Computed values

Q: What does r2SCAN give for CdHfZn (I4mm)?
A: The D<sub>calc</sub> is 10.60 g/cm^3, the mean nearest-neighbor separation is 2.843 angstrom, the unit cell dimension a is 3.058 angstrom, the lattice parameter c is 11.94 angstrom and the ⟨d⟩ from the Cd site to its 12 NNs is 3.015 angstrom.

Q: What does r2SCAN give for Nb<sub>3</sub>CrC<sub>4</sub> (niobium chromium carbide) (Pm-3m, no. 221)?
A: The total magnetic moment per atom is 0.29 μB/atom.

Experiment gives MgTiO3 (R-3) a = 5.086 Å (geikielite) and a density of 3.896 g/cm³ (geikielite, rhombohedral, X-ray).
Q: What does r2SCAN give for geikielite (MgTiO<sub>3</sub>) (R-3, no. 148)?
A: The unit cell dimension a is 5.054 angstrom, the lattice parameter c is 13.87 angstrom, the D<sub>calc</sub> is 3.903 g/cm^3, the mean nearest-neighbor separation is 1.906 angstrom and the Mg–neighbour distance averaged over the 6 closest atoms is 2.096 angstrom.

Task: estimate the rSCAN result for GaAl<sub>3</sub>PBi<sub>3</sub> (Cm, no. 8) (remark: doubtful: it includes the strain energy of another functional's geometry).
Answer: E<sub>form</sub> -0.13 eV/atom

Q: What does rVV10 give for AlBiSe<sub>3</sub> (aluminum bismuth selenide) (C2/m, no. 12)?
A: The ⟨d⟩ from the Bi site to its 3 NNs is 2.781 angstrom.

Q: What does r2SCAN give for MgIn2HfO6 (R3) (-3% uniaxial strain along [11-20]) (remark: without LO-TO splitting)?
A: The highest phonon wavenumber at q = 0 (without LO–TO splitting) is 680 cm-1.

Q: What does PBEsol give for HfTa2W3C6 (P4mm)?
A: The elastic tensor component C<sub>33</sub> is 801.2 GPa, the elastic tensor component C<sub>44</sub> is 142.6 GPa, the Voigt-Reuss-Hill Poisson ratio ν<sub>VRH</sub> is 0.258, the polycrystalline longitudinal sound velocity is 6.420 km s⁻¹, the polycrystalline transverse sound velocity is 3.669 km s⁻¹ and the θ<sub>D</sub> from the mean sound velocity is 550.2 K.

Q: What does WC give for Mg2BN2I (C2/c)?
A: The direction-averaged hole mass m<sub>h</sub> (harmonic mean) is 1.364 m0.

Task: estimate the PET-OMAD-S (machine-learned potential) result for Pb<sub>3</sub>ZnSnTe<sub>5</sub> (lead zinc tin telluride) (R3m, no. 160).
Answer: E<sub>form</sub> -0.30 eV/atom

Q: What does HSE06 give for ZnInCd<sub>3</sub> intermetallic (Cm, no. 8) (using the ZnInGa<sub>3</sub> cell parameters)?
A: The computed bandgap energy is 0.00 eV.

Q: What does r2SCAN give for NiAs-type AlAs (+1% [0001] uniaxial strain)?
A: The DOS within ~0.2 eV of E<sub>F</sub> is 0.174 states/eV per atom, the mean carrier speed at the Fermi energy is 6.728 10⁵ m/s, the strain energy is 0.797 meV per atom and the uniaxial normal stress (compression negative) is 1.151 GPa.

Task: estimate the optB88-vdW result for ZrNbRu<sub>2</sub> intermetallic (Fm-3m, no. 225).
Answer: atomic volume 16.8 Å^3/atom

Task: estimate the HSE06 result for Mg<sub>2</sub>VO<sub>4</sub> (magnesium vanadium oxide) (C2/m, no. 12).
Answer: highest spin moment of any atom 0.857 μB

Q: What does PET-OMAD-S (machine-learned potential) give for ordered AlP<sub>0.25</sub>As<sub>0.75</sub> (P-4m2, no. 115) (remark: without LO-TO splitting)?
A: The highest phonon wavenumber at q = 0 (without LO–TO splitting) is 425 cm-1.

Task: estimate the SevenNet-l3i5 (machine-learned potential) result for ordered Ti<sub>0.8</sub>Zr<sub>0.2</sub> (I4/m, no. 87) (remark: doubtful: it relaxed to a cell whose proportions differ from the given one's by over 8%).
Answer: lowest optical phonon frequency at Γ (imaginary shown as negative) 98.54 cm-1

Task: estimate the HSE06 result for YNiIn<sub>2</sub> intermetallic (Cmcm, no. 63).
Answer: computed bandgap energy 0.00 eV

Q: What does HSE12 give for chalcopyrite CuBSe<sub>2</sub> (I-42d, no. 122)?
A: The computed bandgap energy is 2.72 eV.

Q: What does HSE06 give for MnIn2S2Se2 (P1)?
A: The lowest optical phonon frequency at Γ (imaginary shown as negative) is 71.72 cm-1.

Task: estimate the PBEsol+D3 result for InAl<sub>2</sub>As<sub>2</sub>Sb (P3m1, no. 156).
Answer: direction-averaged hole mass m<sub>h</sub> (harmonic mean) 0.145 m0, isotropic shear modulus μ (Hill approximation) 30.82 GPa, Young's modulus (Voigt–Reuss–Hill average) 79.31 GPa, elastic tensor component C<sub>11</sub> 109.0 GPa and elastic tensor component C<sub>12</sub> 40.85 GPa

Q: What does r2SCAN give for Sc<sub>2</sub>SSe<sub>2</sub> (Immm, no. 71) ((001) in-plane biaxial strain of -1.5%)?
A: The strain energy is 5.670 meV per atom and the average in-plane normal stress (+ tensile, − compressive) is -2.554 GPa.

Q: What does PBEsol give for Ca<sub>2</sub>CoO<sub>3</sub> (calcium cobalt oxide) (P-3m1, no. 164) (using the Ca<sub>2</sub>MnO<sub>3</sub> cell parameters)?
A: The DOS within ~0.2 eV of E<sub>F</sub> is 0.768 states/eV per atom, the spin polarisation in the vicinity of the Fermi level is -100 % and the highest spin moment of any atom is 2.557 μB.

Task: estimate the PBEsol result for Ba4SnP (P4/mmm) (remark: doubtful).
Answer: basal-plane resistivity due to electron-phonon scattering at 300 K 82.48 μΩ-cm, ρ<sub>c</sub> (phonon-limited, 300 K) 87.33 μΩ-cm, EPC constant λ 0.250 and conduction-electron mean free path at 300 K 4.844 nm

Task: estimate the SevenNet-0 (machine-learned potential) result for HfNb<sub>2</sub>Si<sub>2</sub>C<sub>5</sub> (P3m1, no. 156).
Answer: E<sub>form</sub> -0.10 eV/atom

Q: What does PBEsol give for ReWCr<sub>10</sub> intermetallic (C2/m, no. 12) (remark: doubtful: it relaxed to a cell whose proportions differ from the given one's by over 8%)?
A: The DOS within ~0.4 eV of E<sub>F</sub> is 0.828 states/eV per atom, the spin polarisation in the vicinity of the Fermi level is -3.34 %, the frequency of the highest optical mode at Γ in the computed cell is 337.7 cm-1, the highest spin moment of any atom is 0.522 μB and the formation energy referenced to the Cmmm phases of WCr<sub>5</sub> and ReCr<sub>5</sub> is -1.675 meV per atom.

Task: estimate the PET-MAD-S 1.6 (machine-learned potential) result for LiK2BiBr6 (R3).
Answer: atomic volume 32.7 Å^3/atom

Task: estimate the GW (G0W0@HSE06) result for cubic double perovskite Cs<sub>2</sub>InBiCl<sub>6</sub>.
Answer: computed smallest direct gap 2.821 eV

Q: What does SevenNet-l3i5 (machine-learned potential) give for Sc<sub>3</sub>RhNi<sub>2</sub> intermetallic (P4/mmm, no. 123)?
A: The bulk modulus is 122 GPa.

Q: What does HSE06 give for Hf<sub>4</sub>CB<sub>3</sub> (Pm-3m, no. 221)?
A: The atomic volume is 13.6 Å^3/atom.

Q: What does r2SCAN+D3(BJ) give for Sb<sub>4</sub>Se<sub>4</sub>BrCl<sub>3</sub> (P3m1, no. 156) (-2.4% [1-100] uniaxial strain)?
A: The computed bandgap energy is 1.17 eV.

Q: What does r2SCAN+D3(BJ)-ATM give for Be<sub>2</sub>PN<sub>3</sub> (Cmc2<sub>1</sub>, no. 36) (+0.75% [001] uniaxial strain)?
A: The static dielectric constant ε<sub>0</sub> is 8.6.

Q: What does vdW-DF-cx give for Au<sub>2</sub>P<sub>2</sub>Se<sub>3</sub>S (P1, no. 1)?
A: The E<sub>form</sub> is 0.00 eV/atom.

Q: What does PBEsol give for Lu<sub>3</sub>LiAl<sub>2</sub> intermetallic (P4/mmm, no. 123)?
A: The computed bandgap energy is 0.00 eV.